Simulation summary

At the r2SCAN+rVV10 level, tin disulfide (0001) on a PbTi3O7(001) substrate shows a work of separation (WoS) of 0.475 J/m^2, a shortest film–substrate distance of 2.72 Å and an interface dipole Δ of -0.661 eV.

At the r2SCAN+rVV10 level, titanium carbide (100) on a diiridium phosphide (100) substrate shows a work of separation (WoS) of 4.12 J/m^2, a shortest film–substrate distance of 2.10 Å and a Φ(TiC) − Φ(Ir2P) of -0.461 eV.

According to r2SCAN+rVV10, Pm-3m HoHg(100) on Fm-3m LiF(100) (remark: this method failed a lab check: work of separation) has a work of separation (WoS) of 0.291 J/m^2.

At the r2SCAN+rVV10 level, P63/mmc Ti(10-10) on P63/mmc BN(0001), fit 2 (remark: this method failed a lab check: work of separation) shows a work of separation (WoS) of 0.776 J/m^2.